Calculated properties

HISS predicts that Nb<sub>2</sub>Ta<sub>3</sub>Mo<sub>4</sub> (P-3m1, trigonal) has a calculated band gap of 0.00 eV. HSE06 gives Nb (Im-3m) (-1.6% biaxial strain in the (110) plane) a calculated band gap of 0.00 eV. Experiment gives unstrained Nb (Im-3m) a band gap of 0 eV (a metal, no gap). r2SCAN+SOC predicts that WNi5Al4 (P4/mmm) (-1.5% biaxial strain in the (001) plane) has a calculated band gap of 0.00 eV. HISS gives InGeSb (Cm, monoclinic) a calculated band gap of 0.00 eV.